According to r²SCAN, tetragonal MgTaN2 (I41/amd) has a theoretical density of 9.53 g/cm^3, an energy above the lowest-energy combination of other phases of 72 meV per atom, an E_coh of 6.10 eV per atom and an electronic DOS g(EF) of 0.20 per eV per atom.

At the r²SCAN level, tetragonal ThPdAs2 (P4/nmm) shows a theoretical density of 9.75 g/cm^3, an E_coh of 5.00 eV per atom and an electronic DOS g(EF) of 0.719 per eV per atom.

According to r²SCAN+rVV10, hexagonal Cs3Mn2GeCl9 (P63/mmc) has a theoretical density of 3.61 g/cm^3, an energy above the lowest-energy combination of other phases of 12 meV per atom and an E_coh of 3.55 eV per atom.

According to r²SCAN, LiBH4 (I-4) has a theoretical density of 0.72 g/cm^3, an energy above the lowest-energy combination of other phases of 24 meV per atom and an E_coh of 3.20 eV per atom. Measurements on LiBH4 (Pnma) find a density of 0.686 g/cm³.

At the r²SCAN level, LiTa(BO3)2 (R-3) shows a theoretical density of 5.15 g/cm^3, an energy above the lowest-energy combination of other phases of 61 meV per atom and an E_coh of 6.62 eV per atom.

According to r²SCAN, LaBN2 (P21) has a theoretical density of 5.61 g/cm^3, an energy above the lowest-energy combination of other phases of 44 meV per atom and an E_coh of 6.45 eV per atom.

At the r²SCAN level, Pb(BH4)2 (Pa-3) shows a theoretical density of 3.85 g/cm^3, an energy above the lowest-energy combination of other phases of 70 meV per atom and an E_coh of 3.09 eV per atom.

At the PBEsol level, hexagonal Ba2GaSi3 (P-6m2) shows a theoretical density of 4.74 g/cm^3 and an electronic DOS g(EF) of 0.45 per eV per atom.

According to r²SCAN+rVV10, NiWO4 (P2/c) has a theoretical density of 8.09 g/cm^3.

According to r²SCAN, cubic STO (Pm-3m) has a theoretical density of 5.11 g/cm^3, an energy above the lowest-energy combination of other phases of -46 meV per atom and an E_coh of 6.45 eV per atom. Experimentally, SrTiO3 (Pm-3m) has a density of 5.13 g/cm³ (isometric, single crystal).

According to r²SCAN, BaHgPF (P4/nmm) has a theoretical density of 7.16 g/cm^3, an energy above the lowest-energy combination of other phases of 90 meV per atom and an E_coh of 3.55 eV per atom.

According to PBEsol, tetragonal SrMgPd (P4/nmm) has a theoretical density of 4.88 g/cm^3 and an electronic DOS g(EF) of 0.39 per eV per atom.